DFT results

r2SCAN meta-GGA gives a Zn atom (with a share of the trapped electrons; neighbours O at 2.01, 2.18 and 2.45 Å; nearest metal Ga at 2.50 Å; 1.44 Å from the defect) at an O vacancy (charge 0; the missing O was bonded to 2 Ga and 1 Zn; nearest metals Zn at 1.4 Å, Ga at 1.7 Å, Ga at 2.8 Å, Ga at 3.6 Å and In at 3.7 Å) in amorphous InGaZnO4 of low density (5.24 g/cm³) (remark: a learned potential made the glass) a number of s electrons gained within the atom's sphere on introducing the defect of 0.06.